orthorhombic Ac3 Al1 Se6 (Cmc21, orthorhombic); HSE; computed band gap: 2.86 eV
triclinic Al6 Cu1 Ga3 N32 Ta1 V7 Zn14 (P1, triclinic); HSE; computed band gap: 2.21 eV
Ge2As2S6ClF (P-1); HSE06+D3; computed band gap: 2.88 eV
Ca3AgAlAs2Se2 (P21/c); HSE; computed band gap: 1.80 eV